First-principles data

Na2BaCeF8 [I-4m2] by r2SCAN + SOC → valence-band spin splitting Δv 0.00 meV, spin splitting ΔCB 0.00 meV
In6SrBa [Pmm2] by r²SCAN → spectral extent of optical hyperbolicity 0.16 eV, average imaginary part of the interband relative permittivity (800–2500 nm) 36
Ni6Y12Te [Im-3] by r²SCAN → volume-normalized absorption cross section of a small nanosphere in water (400–700 nm) 16 μm²/μm³, volume-normalized absorption cross section of a small nanosphere in water (700–1350 nm) 6.2 μm²/μm³
RhFe3O [Pm-3m] by r²SCAN → minimum Fe–O interatomic distance 1.94 Å, minimum Fe–Rh interatomic distance 2.74 Å
Ga2Nb3ZrC2 [P3m1] by r²SCAN → reflectance (λ = 450 nm) 51 %, reflectance (λ = 550 nm) 48 %, reflectance (λ = 633 nm) 47 %, reflectance (λ = 650 nm) 48 %
NiCo2Ti6 [Fmmm] by r2SCAN + SOC → spin-only saturation magnetization μ₀M_s 0.14 T
Au3Pd4Fe [P4/mmm] by r²SCAN → G 39.2 GPa, Young's modulus 109 GPa, Poisson ratio 0.39, density ρ 14.2 g/cm^3, hydrostatic bulk modulus 169 GPa, universal anisotropy index A^U 2.8
Er(SeO3)Cl [Pnma] by r²SCAN → C11 40.2 GPa, C12 13.2 GPa, C13 40.5 GPa, C22 178 GPa, C23 28.4 GPa, C33 124 GPa
Cs2RbLuF6 [Fm-3m] by r²SCAN → band gap pressure coefficient 74.9 meV/GPa, calculated change in band gap per unit volumetric strain -2.50 eV, calculated hydrostatic deformation potential of the lowest direct gap (dE/d ln V) -2.50 eV, hydrostatic bulk modulus 33.5 GPa
Ag5Y4La [P4/mmm] by r²SCAN → (ρλ)_max (worst transport axis) 20.6 ×10⁻¹⁶ Ω m²
LaCaB12 [Fm-3m] by r²SCAN → real part of the relative permittivity at 633 nm 6.2, imaginary part of the dielectric function at 633 nm 0.83
InAu2Pd5Ca2 [P4/mbm] by r²SCAN → interband ε2 at 3 eV 10, interband ε2 at 5 eV 5.4